Calculated properties

Mn-Fe-Pd-Ni compound MnFe₃PdNi₃ in P4mm by GGA-PBE → atomic volume 12 Å³ per atom
ordered Hf₀.₅Ti₀.₅S₂ in I4̄m2, at 5 GPa by GGA-PBEsol → a 4.851 Å, unit-cell edge length c 9.721 Å, density ρ 5.149 g/cc, mean NN distance 2.398 Å, S-site bond length averaged over the 3 nearest neighbours 2.424 Å